Within rev-vdW-DF2, adsorbed WI3 on W(110) (remark: this method missed its lab check on binding energies; a bond is so stretched that an adsorbate may be little more than its pieces; some starts fell apart, so it may be short-lived) is found to have a Gibbs free energy change on adsorption (harmonic) at 200 °C and 10 Pa of -5.91 eV, a Gibbs free energy change on adsorption (harmonic) at 300 °C and 10 Pa of -5.61 eV and a Gibbs free energy change on adsorption (harmonic) at 400 °C and 10 Pa of -5.31 eV. Within r2SCAN on HSE06 geometries, O_{i} in tetragonal rutile SnO2 (charge +1, spin 1/2, about C1 symmetry, nucleus: Sn with 6 O at 2.06 to 2.07 Å, 4.27 Å from the atom with the most spin) (remark: the isotropic part lacks core polarization) is found to have a Fermi contact term of the ¹¹⁹Sn hyperfine interaction of 12.2 MHz and a ¹¹⁹Sn dipolar hyperfine coupling T (A∥ = a_iso + 2T) of -0.27 MHz. Within rev-vdW-DF2, adsorbed BBB on Mo(110) (remark: this method missed its lab check) is found to have an energy of formation from BH3(g) and H2(g) of -3.90 eV. the product complex of the gas-phase reaction Hf(CH3)2Cp2 + SiF(OSiH3)3 → Hf(CH3)Cp2F + Si(CH3)(OSiH3)3 (singlet; second reactant: a molecular model of a fluoride; surface modeled: silica) was studied in ωB97X-D3(BJ), where its Hf–C distance (bond broken in the reaction) equals 4.51 Å, its Mayer bond index of the Hf-C bond that the reaction cleaves equals 0.00, its Si–F distance (bond broken in the reaction) equals 3.04 Å, its Mayer bond index of the Si-F bond that the reaction cleaves equals 0.00, its r_Hf–F (bond formed during the reaction) equals 1.96 Å and its MBO(Hf–F) for the bond formed during the reaction equals 0.80. Within transition-state theory with Eckart tunneling on r2SCAN-D4//ωB97X-D3(BJ), the gas-phase reaction RuO4 + Si(OH)(NH2)3 → RuO3(OSi(NH2)3)(OH) (second reactant: a molecular model of a silanol on nitride; surface modeled: silicon nitride) (remark: not checked against measurements) is found to have a log10 of the high-pressure-limit rate constant (cm³ molecule⁻¹ s⁻¹) at 100 °C of -27.7, a log10 of the high-pressure-limit rate constant (cm³ molecule⁻¹ s⁻¹) at 200 °C of -25.0, a log10 of the high-pressure-limit rate constant (cm³ molecule⁻¹ s⁻¹) at 300 °C of -23.3 and a log10 of the high-pressure-limit rate constant (cm³ molecule⁻¹ s⁻¹) at 400 °C of -22.1. Si randomly substituted for Pd in Pd2Si [P-62m, no. 189] (12.2 per 100 lattice sites, or 18% of the Pd sites) was studied in LDA on PBEsol geometries (remark: the lattice partly rebuilt itself on relaxing; a cell changed shape, which a film might not allow), where its density of states at the Fermi level equals 0.31 states/(eV atom). Within RPBE, B2H6 adsorbed on bare Ni(111) (coverage 1.20 per nm², intact) (remark: at best metastable, as a reacted form is lower in r2SCAN+rVV10) is found to have a shortest adsorbate–surface H–Ni distance of 1.58 Å. Within optB88-vdW//rev-vdW-DF2, the reaction CHNH2* → CHNH* + H* on Si-terminated ZrSi2(021) (axes c < a < b) (remark: not checked against measurements) is found to have a reaction energy E_rxn, non-interacting separate adsorbates of -0.32 eV.